LuRh2PtB (space group P4/mmm) by optB88-vdW => density of states within about 0.2 eV of the Fermi energy 0.056 states/eV per atom
LiY2AuO2Te2 (space group P-4m2) by HISS => calculated energy gap 1.7 eV
Ti<sub>2</sub>Zr<sub>3</sub>NbN<sub>6</sub> (space group P-3m1) by vdW-DF-cx => calculated energy gap 0.0 eV
Ca2PbWO6 (space group C2/m) by DFT (r2SCAN) => directional harmonic mean hole mass ⟨1/m<sub>h</sub>*⟩⁻¹ 0.596 m_e, ω<sub>max</sub>(Γ) of the simulation cell 792.2 cm-1
Cu<sub>2</sub>SrTe<sub>2</sub> (space group I4/mmm) by PBEsol+SOC => calculated minimum direct energy gap 0.355 eV
Cd<sub>2</sub>Li<sub>2</sub>BrCl<sub>5</sub> (space group P1) by DFT (PBEsol) => low-frequency dielectric constant 11
Sr2Cr3As2O2 (space group I-4m2), -1% biaxial strain in the (001) plane by HSEsol => net magnetic moment μ 0.3 μ_B/atom
YLaO3 (space group R32) by DFT (PBEsol) => E<sub>form</sub> -3.5 eV atom⁻¹
Al<sub>5</sub>Pt<sub>4</sub>Cu (space group P4/m) by PET-MAD-S 1.6 (machine-learned potential) (remark: doubtful: it relaxed to a cell whose proportions differ from the given one's by over 8%) => C44 76.10 GPa, Voigt-Reuss-Hill Poisson ratio ν<sub>VRH</sub> 0.371, polycrystalline longitudinal elastic wave velocity v<sub>l</sub> 4.272 km/s, aggregate shear-wave velocity V<sub>S</sub> 1.934 km/s, elastic-constant Debye temperature T<sub>D</sub> 268.1 K
NbMoAs2 (space group P3m1) by DFT-LDA => calculated energy gap 0.0 eV
TlLi<sub>3</sub> (space group Fm-3m) by rVV10 => density of states within about 0.2 eV of the Fermi energy 0.394 states/eV per atom, Fermi velocity averaged over the Fermi surface 8.428 10⁵ m/s
VPt (space group P4/mmm) by optB88-vdW => min. optical phonon freq. at Γ (imag. as negative) 161.5 cm-1